Simulation summary

## InGaZnO4 (indium gallium zinc oxide) in P2/m, no. 10, Li atom occupying a Zn lattice site neighboring an O vacancy, Ga and Zn ordered in rows, charge 0, spin 1/2, on the O site with 3 In and 1 Zn at a mean 2.12 Å, about Cs symmetry, nucleus: Li with 4 O at 1.91 to 2.00 Å, part of the defect, 3.93 Å from the atom with the most spin
DD-PBE0 on HSE06 geometries results
remark: this charge is never the stable one
isotropic ⁷Li hyperfine coupling a: 0.40 MHz
axial ⁷Li hyperfine coupling b (A∥ = a + 2b): 0.76 MHz
quadrupole coupling eQVzz/h of ⁷Li: -0.15 MHz
net spin on the atom (in its Voronoi cell): 0.043 electrons

## wurtzite gallium mononitride in P63mc, no. 186, Li atom occupying a Ga lattice site, charge -1, spin 1/2, about C3v symmetry, nucleus: Li with 3 N at 1.96 Å, part of the defect, 2.45 Å from the atom with the most spin
DD-PBE0 on HSE06 geometries results
isotropic ⁷Li hyperfine coupling a: -6.41 MHz
axial ⁷Li hyperfine coupling b (A∥ = a + 2b): 2.32 MHz
quadrupole coupling eQVzz/h of ⁷Li: -0.39 MHz
net spin on the atom (in its Voronoi cell): 0.017 electrons